{"formula": "one O2 molecule on free-standing monolayer 1H-MoS2 with two S vacancies, one in each face and as close as they can be", "xc": "r2SCAN+rVV10", "remark": "r2SCAN+rVV10 missed its lab check on the few such cases measured; one such state, which may not be the lowest", "energy relative to the free gas (dissociated and chemisorbed) [eV]": -8.67}
{"formula": "one He atom on free-standing monolayer 1H-MoS2 with O in place of one S of the upper face", "xc": "rev-vdW-DF2 on r2SCAN+rVV10 geometries", "remark": "r2SCAN+rVV10 missed its lab check on the few such cases measured; partly strain, at r2SCAN+rVV10's lattice constant", "energy relative to the free gas (at the transition state for passing through) [eV]": 5.52, "barrier to pass through the sheet from its physisorption well on the upper side [eV]": 5.55}
{"formula": "one Ar atom on free-standing monolayer 1H-MoSe2 with one Se vacancy in the upper face", "xc": "rev-vdW-DF2 on r2SCAN+rVV10 geometries", "remark": "r2SCAN+rVV10 missed its lab check on the few such cases measured; bonds of the sheet break open; new bonds form within the sheet; partly strain, at r2SCAN+rVV10's lattice constant", "energy relative to the free gas (at the transition state for passing through) [eV]": 7.88, "barrier to pass through the sheet from its physisorption well on the upper side [eV]": 8.01}
{"formula": "one Ar atom on a free-standing graphene sheet with a double-vacancy defect", "xc": "HSE06-D3(BJ) on r2SCAN+rVV10 geometries", "remark": "r2SCAN+rVV10 missed its lab check on the few such cases measured; bonds of the sheet break open; the top is a crossing of two spin states, not a saddle; the spin crossing may be too high; partly strain, at r2SCAN+rVV10's lattice constant", "energy relative to the free gas (at the transition state for passing through) [eV]": 7.59, "barrier to pass through the sheet from its physisorption well [eV]": 7.69}
{"formula": "one Ne atom on free-standing graphene with a divacancy whose 4 rim atoms are replaced by N", "xc": "r2SCAN+rVV10", "remark": "r2SCAN+rVV10 missed its lab check on the few such cases measured", "energy relative to the free gas (at the transition state for passing through) [eV]": 3.10, "adsorption energy (in its physisorption well, negative if bound) [eV]": -0.075, "barrier to pass through the sheet from its physisorption well [eV]": 3.17}
{"formula": "one He atom on free-standing graphene with a trivacancy", "xc": "RPBE-D3(0) on r2SCAN+rVV10 geometries", "remark": "r2SCAN+rVV10 missed its lab check on the few such cases measured; partly strain, at r2SCAN+rVV10's lattice constant", "energy relative to the free gas (at the transition state for passing through) [eV]": 1.64}